* α-Al$_{2}$O$_{3}$(1-102) (hydroxylated, terminal OH: 4.1 nm⁻², bridging OH: 4.1 nm⁻²), band of the bend of OH bonded to three Al (the higher in wavenumber of 2 such; 3 modes per cell) at the reacting site before the step O-H* + SiMe3(NMe2) → O-SiMe3* + HNMe2, 1.2 nm² cell: r²SCAN+rVV10 (remark: not checked against measurements) infrared intensity (per cell, field normal to the surface) 4.1 km/mol
* ML MoS$_{2}$ with 1/16 of its upper-layer S sites vacant, etch step COF2(g) → COF (near the surface, with no covalent bond to it) + F (on 3 Mo) (COF2 breaking its C-F bond), 1.40 nm² cell: transition-state theory on HSE06-D3(BJ)//r²SCAN+rVV10 (remark: not checked against measurements; its electronic state is in doubt) log10 of the rate of crossing the barrier in s⁻¹ (from the gas at 1 Torr, per free site, 25 °C) -27.7, log10 of the rate of crossing the barrier in s⁻¹ (from the gas at 1 Torr, per free site, 250 °C) -14.6, log10 of the rate of crossing the barrier in s⁻¹ (from the gas at 1 Torr, per free site, 600 °C) -7.3, log10 of the rate constant of crossing the barrier in s⁻¹ (from the adsorbed state, 25 °C) -21.3, log10 of the rate constant of crossing the barrier in s⁻¹ (from the adsorbed state, 250 °C) -6.7, log10 of the rate constant of crossing the barrier in s⁻¹ (from the adsorbed state, 600 °C) 1.1
* Si2N2O (Cmc21), Co on Si's site, charge -1, spin 2, about C1 symmetry, nucleus: Si with 1 O at 1.59 Å and 3 N at 1.73 to 1.74 Å, 3.16 Å from the atom with the most spin: r²SCAN on HSE06 geometries (remark: the isotropic part lacks core polarization) isotropic ²⁹Si hyperfine coupling a -6.21 MHz, axial ²⁹Si hyperfine coupling b (A∥ = a + 2b) -0.91 MHz
* gaseous As(tBu), name: (tert-butyl)arsenic: G0W0@ωB97X-D3(BJ)//ωB97X-D3(BJ) (remark: not checked against measurements) binding energy of occupied level 1 (counted from the highest, with levels of like energy grouped) 8.6 eV, binding energy of occupied level 2 (counted from the highest, with levels of like energy grouped) 9.5 eV, binding energy of occupied level 3 (counted from the highest, with levels of like energy grouped) 10.0 eV, binding energy of occupied level 4 (counted from the highest, with levels of like energy grouped) 12.1 eV, binding energy of occupied level 5 (counted from the highest, with levels of like energy grouped) 13.3 eV, binding energy of occupied level 6 (counted from the highest, with levels of like energy grouped) 13.9 eV
* zinc blende GaN co-doped with 12.5% Sr and 12.5% Ge on the cation sites, stress-free, one quasi-random Ga36Sr6Ge6N48 cell: r2SCAN (remark: not checked against measurements) lattice constant a 4.618 Å
* aqueous conversion of [Ti(C7H4O3)(OH)4]²⁻ (octahedral, singlet, ligand bound by 1 carboxyl O and 1 phenolic O) to [TiO(C7H4O3)(OH)2]²⁻ (square pyramidal, singlet, ligand bound by 1 carboxyl O and 1 phenolic O), balanced by liquid water; ligand, in any protonation state: salicylate: PBE0-D3(BJ)/SMD//B3LYP-D4 with no outer waters (remark: not checked against measurements) standard Gibbs energy change at 25 °C -21.8 kJ/mol
* zincite (ZnO), arsenic dopant on a zinc site, net spin 1 μB at charge +2 and 0 μB at charge +1: HISS + one-dimensional multiphonon theory with HSE06 coupling (remark: one charge is never the lowest (negative U); one vibration describes it poorly; near or past the s-wave limit, so it only shows fast capture; such values missed their lab check badly, and real capture can be far faster) direct multiphonon capture cross-section at 300 K (electron capture at charge +2) 8e-12 cm²
* amorphous In-Zn oxide (In:Zn = 1:1), Zn atom (bonded to 4 O; 3.63 Å from the defect) at an O vacancy holding one H (charge +1; as H on metal; the missing O was bonded to 1 In and 2 Zn; nearest metals Zn at 1.7 Å, Zn at 1.9 Å, In at 2.2 Å, Zn at 3.3 Å and Zn at 3.5 Å): HSE06 on r²SCAN geometries (remark: such values missed their lab check; a learned potential made the glass) quadrupole coupling C_Q of ⁶⁷Zn -15.4 MHz
* polar orthorhombic (Pca21) HfO2 with Sc on 6.25% of the cation sites and compensating vacancies on 1.56% of the O sites, (001) film at -2% biaxial strain, one quasi-random Hf30Sc2O63 cell, uniform polarization reversal with oxygen crossing the cation planes, through Pbcm: r2SCAN (remark: not checked against measurements) switching barrier 155.9 meV per formula unit, energy of the reversed state relative to the start, with the dopants left in place 1.7 meV per formula unit, spontaneous polarization (half the charge switched along c) 67.4 μC/cm²
* wurtzite GaN (P6$_{3}$mc, No. 186), complex formed by a nitrogen-site vacancy and a boron dopant on a gallium site, charge +3, Cs symmetry, local vibrational mode: the 4th highest of 9: r2SCAN (remark: may lie within the host's longitudinal optical band) share of the mode's kinetic energy (on the defect's B) 0.61, share of the mode's kinetic energy (on an N 1.53 Å from the defect's B) 0.12, share of the mode's kinetic energy (on an N 1.52 Å from the defect's B, the higher in share of 2 such) 0.09, share of the mode's kinetic energy (on an N 1.52 Å from the defect's B, the lower in share of 2 such) 0.09, angle of the motion from the c axis (for the defect's B) 72 degrees
* zinc-blende InP, osmium dopant on an indium site, charge +1, atom: In with 4 P at 2.55 to 2.64 Å, 4.1 Å from the defect: r2SCAN Bader charge of In (ground state) 0.81 e, change in the Bader charge of In (from the perfect crystal) -0.01 e
* β-Si3N4(0001) with 6.0 NH2 and 6.0 NH per nm², band of the antisymmetric Si-N stretch of NH bonded to two Si (one mode per cell) at the reacting site before the step Mo(CO)6 → Mo(CO)5* + CO, 1.5 nm² cell: rev-vdW-DF2 (remark: such values missed their lab check in r2SCAN+rVV10; less sure, as it couples to atoms that were held) harmonic wavenumber 926 cm-1
* rutile TiO$_{2}$ (P4$_{2}$/mnm, No. 136), cobalt dopant on a titanium site, net spin 1 μB at charge 0 and 2 μB at charge -1, in a metastable form at charge -1: DD-r²SCAN + one-dimensional multiphonon theory with HSE06 coupling (remark: the same atoms are lower as another defect; a lower electronic state was found; depends on the cell's size; from an extrapolated curve; such values missed their lab check badly, and real capture can be far faster) direct multiphonon capture cross-section at 300 K (electron capture at charge 0) 2.2e-21 cm²
* wurtzite AlN (P63mc), Ge on Al's site next to Si on Al's site, charge -1, spin 1/2, about Cs symmetry, nucleus: Al with 4 N at 1.87 to 1.92 Å, 2.86 Å from the atom with the most spin, mean of 2 alike: PBEsol on HSE06 geometries (remark: this charge is never the stable one) quadrupole coupling eQVzz/h of ²⁷Al -2.71 MHz, net spin on the atom (in its Voronoi cell) 0.055 electrons
* bare Ru(0001), band of the antisymmetric W-C stretch of C bonded to O and W (one mode per cell) at the reacting site before the step W(CO)5* → W(CO)4* + CO* (earlier: W(CO)6 dissociates at its bond to CO), 1.0 nm² cell: r²SCAN+rVV10 (remark: such values missed their lab check in r2SCAN+rVV10) harmonic wavenumber 420 cm-1
* the aqueous cleavage of the Ti-N bond of TiF3-NHTi(OH)3 (a cluster model of the oxidised surface of a nitride of Ti) by HF with H3O⁺, 3 further explicit waters, etchant at 1 mol/L, its parts already together, a path on which the metal first binds the new group: ωB97M-V/SMD//B3LYP-D4 (remark: this method missed its lab check; includes the metal's uptake of water; the metal may hold too few waters; forms with a further bridge, which can be much lower, were left out) electronic energy of the reactant complex relative to the separated reactants -187.5 kJ/mol, electronic energy of the first transition state relative to the separated reactants (Ti-F forms) -163.2 kJ/mol, electronic energy of the first intermediate relative to the separated reactants (with the bond whole and a new group other than water on the metal) -173.2 kJ/mol, electronic energy of the second transition state relative to the separated reactants (H transfer) -176.1 kJ/mol, electronic energy of the second intermediate relative to the separated reactants (with the bond whole and a new group other than water on the metal) -235.4 kJ/mol, electronic energy of the third transition state relative to the separated reactants (Ti-N breaks and H transfer) -181.4 kJ/mol
* wurtzite CdSe (P63mc) with Br on 2.78% of the Se sites (4.9×10²⁰ cm⁻³), periodic array of neutral dopants, at the undoped r2SCAN+rVV10 lattice, no spin-orbit coupling: HSE06 on r²SCAN geometries (remark: not checked against measurements) number of free electrons per dopant 1, calculated band gap of the undoped host 1.556 eV
* carbon on the oxygen site with added fluorine near the interface of a-HfO$_{2}$ on a-In$_{2}$O$_{3}$, 6.4 Å into the amorphous In2O3 from interface 1: HSE06 (remark: one site in one model; includes a wider rearrangement of the stack; an unsure charge correction; its depth differs with its charge; not checked against measurements) binding energy (positive if bound) relative to a free F atom (charge +5 before and after) 6.47 eV
* monoclinic ZrO$_{2}$ (P2$_{1}$/c, No. 14), complex formed by an yttrium dopant on a zirconium site and a chlorine dopant on an oxygen site, charge -1, spin 1/2, on the O site with 3 Zr at a mean 2.09 Å, about C1 symmetry, nucleus: O with 4 Zr at 2.15 to 2.29 Å, 3.76 Å from the atom with the most spin: PBEsol on HSE06 geometries isotropic ¹⁷O hyperfine coupling a 0.03 MHz, axial ¹⁷O hyperfine coupling b (A∥ = a + 2b) -2.52 MHz, quadrupole coupling eQVzz/h of ¹⁷O -0.40 MHz, net spin on the atom (in its Voronoi cell) 0.024 electrons
* bare Pt(111), C atom (in C6H18HfN3; bonded to 3 H and N; one of 6 alike) of the adsorbed product of the step Hf(NMe2)4 → Hf(NMe2)3* + NMe2*, coverage 0.94 per nm²: PBEsol ΔSCF on r²SCAN+rVV10 geometries (remark: its lab check passed, but had no case like this; the program warned about the relaxation's electronic state; the product may have lower forms; the hole is probably overscreened in this small cell; a charge-transfer final state, so the main line may lie higher) core-level C 1s binding energy (from the Fermi level, calibrated to one measured line) 285.61 eV
* the aqueous cleavage of the Si-Br bond of Si(SiH3)3-Br (a cluster model of silicon after a halogen's etch) by water, 6 further explicit waters, in pure water, associative path: PBE0-D3(BJ)/SMD//B3LYP-D4 (remark: this method missed its lab check; no saddle was found, so a constrained structure stands in for it) Gibbs energy of the first transition state relative to the separated reactants (Si-O forms, 25 °C) 27.6 kJ/mol
* O-covered Ir(100) at a coverage of 0.9 O atoms/nm², starting from the clean surface, removal of one surface atom as Ir(g), 1.18 nm² cell: rev-vdW-DF2//r²SCAN+rVV10 (remark: not checked against measurements; an upper bound) removal energy (at the easiest site found, with any ligands taken from the surface) 8.79 eV
* α-quartz SiO2(10-10) with 7.6 vicinal silanols per nm², Cl atom (bonded to B; accepting an H bond from O; one of 3 alike) of intact adsorbed BCl3, coverage 0.76 per nm²: r²SCAN on r²SCAN+rVV10 geometries Bader charge of Cl (ground state) -0.70 e, Bader charge of Cl (with the core hole, counting its charge) 0.05 e, adsorbate's gain of Bader electrons with the core hole (which overstates the charge transfer) 0.11, range of the initial-state Cl 2p3/2 shifts over the like atoms (highest less lowest) 0.26 eV
* nitrided SiO$_{2}$/4H-SiC (polar faces), O atom (bonded to 2 Si at 1.60 to 1.69 Å with an angle of 115°; 2.3 Å from the defect's centre; 2.8 Å into the amorphous SiO2 from the interface at the Si face (0001) of 4H-SiC) at interstitial H (charge -1; 3.1 Å into the amorphous SiO2 from the interface at the Si face (0001) of 4H-SiC) in a stack: HSE06 (remark: one small model of the interface) intrinsic-atomic-orbital (IAO) charge of O (ground state) -0.94 e
* Si$_{2}$CN$_{4}$ (Aea2, No. 41), platinum dopant on a carbon site: r²SCAN with HSE06 band edges highest stable charge 1 e
* Si occupying one C site near the interface between (0001)-oriented 4H-SiC and its Al$_{2}$O$_{3}$ overlayer, 0.5 Å into the 4H-SiC from interface 2, the C face, (000-1), of 4H-SiC against Al2O3, at a site bonded to 1 O + 3 Si: TASK (remark: one site in one model; a metastable level in HSE06; involves a charge that breaks a bond of the interface's own; not converged with the cell's size; the same calculation in HSE06 missed its lab check) transition level above valence band of 4H-SiC (0/-1) 0.98 eV, transition level above valence band of 4H-SiC (-1/-2) 1.00 eV
* W (Im-3m, No. 229), pair of carbon and oxygen interstitials, 108-site supercell: RPBE on rescaled r²SCAN geometries (remark: not checked against measurements; the interaction reaches far, so further shells and periodic images may matter; only an order of magnitude, with no vibrational entropy) log10 of the equilibrium pairing constant (the pairs' concentration over the product of the lone atoms', all per host atom, in dilute solution at 100 °C) 7.1, log10 of the equilibrium pairing constant (the pairs' concentration over the product of the lone atoms', all per host atom, in dilute solution at 400 °C) 4.0
* bare Cu(100), reacted XeF2 (split into Xe (on Cu) and 2 × F (on Cu)), coverage 0.99 per nm²: r²SCAN on r²SCAN+rVV10 geometries (remark: other products may be lower) work function with the adsorbate 4.78 eV
* reaction Co(iPr-amd)2(g) + SiH3CH3(g) → CoSi(s) + 4 CH3CCH(g) + 2 CH3CN(g) + 1/2 C2H4(g) + 8 H2(g) + N2(g), iPr-amd: N,N'-diisopropylacetamidinate: r²SCAN+rVV10//rev-vdW-DF2 (remark: this method missed its lab check, putting depositions too far uphill) electronic reaction energy 14.16 eV, reaction free energy with each gas at 1 bar (200 °C) 2.67 eV, reaction free energy with each gas at 1 bar (300 °C) 0.70 eV, reaction free energy with each gas at 1 bar (400 °C) -1.27 eV
* α-phase PdCl$_{2}$(110), reaction Pd* + 2 Cl* + PEt3(g) → Pd vacancy + PdCl2(PEt3)(g) at a top Pd atom (originally bonded to 4 Cl), 1.55 nm² cell: RPBE//r²SCAN+rVV10 (remark: not checked against measurements) overall reaction energy per atom removed -0.26 eV
* layer of atomic O on the N-terminated ε-TaN(10-11) surface, 4.8 O atoms/nm²: r²SCAN+rVV10 on rescaled rev-vdW-DF2 geometries (remark: the same calculation in rev-vdW-DF2 missed its lab check on pure metals) mean adsorption energy per O atom (O taken from gaseous H2O minus H2, negative if exothermic) -2.08 eV
* ZrSi$_{2}$ (Cmcm, No. 63), vacancy-assisted tin migration, on Si's site, paired with a vacancy of Si, axes c < a < b: PBEsol on r²SCAN geometries (remark: the same calculation in r2SCAN missed its lab check) activation energy of diffusion at a fixed vacancy concentration 0.89 eV